DFT results

formula & symmetry & case & functional & remark & result & measured \\
\hline
Mn2SnMoO7 & Cm & neutral O vacancy (site 1 of 5), 33-atom cell, from the pure elements & rSCAN & doubtful: it includes the strain energy of another functional's geometry & defect formation energy 4.08 eV & - \\
(0001) Bi-I surface & - & 3.9 Å thick & DFT-r2SCAN & - & mean nearest-neighbour (NN) spacing 3.084 angstrom; separation of the film's two opposite outermost atomic planes 1.629 angstrom; smallest interatomic separation 3.084 angstrom & - \\
HfO$_{2}$ & Pca2$_{1}$ & Zr$_{Hf}$ defect, dopant: Zr, 25% & GW (G0W0 from PBE) & - & calculated width of the largest electronic gap close to E$_{F}$ 5.622 eV; calculated HOMO-LUMO gap 5.622 eV & undoped HfO2 (monoclinic, P21/c): band gap = 5.7 eV \\
(1 1 0) ordered TaGa$_{0.5}$Al$_{0.5}$ surface & Pmmm & 4.6 Å thick & DFT-PBE & - & calculated electronic band gap 0.00 eV & - \\
L12 MnNi3 & Pm-3m & - & PET-OMat-S (machine-learned potential) & - & formation enthalpy -0.13 eV per atom & - \\
SiO$_{2}$ & - & (0001)-oriented film, ~13 Å thick & HSE06@PBE & - & electron affinity (EA) 4.04 eV & - \\
VOCl & Pmmn & 2D form, number of layers: 2 & r2SCAN+rVV10 & - & VBM depth below vacuum 5.61 eV & - \\
(1 0 0) HgSO$_{4}$ surface & Pmn2$_{1}$ & 9.8 Å thick & DFT-PBE & doubtful: it includes the strain energy of another functional's geometry & surface energy γ 0.23 J m-2 & - \\